Computed values

1. SrPbH2O2ClBr (space group P3m1), +0.8% uniaxial strain along [11-20]: GGA-PBEsol hole mass (harmonic mean over directions) 1.807 m_e, energy relative to the unstrained cell 0.120 meV/atom, uniaxial stress, positive in tension 0.329 GPa